| Compound | Space group | Method | Volume [Å³/atom] |
|---|---|---|---|
| Y2Se5 | Cmcm, #63 | r2SCAN+rVV10 | 23 |